Simulation summary

## non-crystalline Ga-Zn oxide of metal composition Ga:Zn = 1:1, Ga atom (bonded to 4 O at 1.81 to 1.91 Å), quenched sample no. 7, free of defects
LAK on r²SCAN geometries results
remark: such values missed their lab check; a learned potential made the glass
nuclear quadrupole coupling constant C_Q of ⁷¹Ga: 15.9 MHz

## cyclo[CH2CHCHCHCHCH](ads) on RuAl(110), Al/Ru-terminated
rev-vdW-DF2 results
shortest interfacial C–Ru bond, adsorbate C to surface Ru: 2.13 angstrom
shortest interfacial C–Al bond, adsorbate C to surface Al: 2.50 angstrom
longest carbon-carbon bond length in the adsorbate: 1.53 angstrom

## Si–H bond cleavage by water, assisted by aqueous H3PO4, in Si(SiH3)2F-H (a cluster model of Si), associative pathway, 3 additional explicit waters, etchant concentration 1 mol/L
ωB97M-V/SMD//B3LYP-D4 results
remark: this method missed its lab check
Gibbs energy of activation at 25 °C taken as the largest increase from the reactants or any preceding minimum: 86.6 kJ mol⁻¹
log10 of the Eyring rate constant per bond (s⁻¹) at 25 °C and 1 M etchant: -2.4
log10 of the bimolecular Eyring rate constant per bond (L mol⁻¹ s⁻¹, 25 °C, dilute limit): -2.4

## non-crystalline In-Ga oxide of metal composition In:Ga = 1:1, In atom (bonded to 5 O; 3.87 Å from the defect) at an O vacancy holding one H (charge -1; as H on metal; the missing O was bonded to 2 In and 1 Ga; nearest metals Ga at 1.5 Å, In at 1.8 Å, In at 2.3 Å, Ga at 3.0 Å and Ga at 3.3 Å)
r²SCAN results
remark: not checked against measurements; a learned potential made the glass; it may ionize in a larger cell; metals trap two of the electrons, and in HSE06 such forms are almost never as stable as charge +1; without the cell's charged background, about 0.2 eV higher per unit of positive charge; with the core hole its sign may differ
initial-state In 1s core-level binding energy shift relative to the In average in the defect-free film: -0.14 eV
change in the atom's initial-state In 1s binding energy on introducing the defect: -0.06 eV